Crystal, System, Theory, Remark, "Diffusion activation energy E_D (maximum along the most favourable pathway through the glass, measured from the most stable site) [eV]"
amorphous SiBCN with 8 at.% H (Si28B24N54C8H10 model), "one Xe atom, at the bottleneck of one simulation cell, centered 1.73 Å from the nearest atom of the unperturbed glass, shortest guest–host contact Xe···H 2.35 Å", r2SCAN on r2SCAN+rVV10 geometries, "not checked against measurements; the glass is a bond-switching model; bonds of the glass change; what the saddle joins is unconfirmed; a structure isn't fully relaxed; the barrier is only a lower bound for its path; one of the path's saddles is unconfirmed, so the barrier may be too low; counted from a lower form of the glass", 5.76
amorphous Al2SiO5, "one Ne atom, at one cell's bottleneck, in a ring of 4 Al, 2 Si and 6 O atoms, centred 1.43 Å from the nearest atom of the undisturbed glass, closest contact Ne to O 2.23 Å", rev-vdW-DF2 on r2SCAN+rVV10 geometries, not checked against measurements; a learned potential made the glass; counted from a lower form of the glass, 1.98
a-TiSi2O6, "one HCl molecule, at one cell's bottleneck, in a ring of 2 Ti, 4 Si and 6 O atoms, centred 1.8 Å from the nearest atom of the undisturbed glass, closest contact H to O 2.14 Å", rev-vdW-DF2 on r2SCAN+rVV10 geometries, "not checked against measurements; a learned potential made the glass; for the intact gas, which may also react with the glass; counted from a lower form of the glass", 1.79
amorphous La2Si2O7, "one N2 molecule, at one cell's bottleneck, in a ring of 2 La, 3 Si and 5 O atoms, centred 0.7 Å from the nearest atom of the undisturbed glass, closest contact N to O 2.47 Å", r2SCAN on r2SCAN+rVV10 geometries, not checked against measurements; a learned potential made the glass; bonds of the glass change; a lower site may be missing, 2.26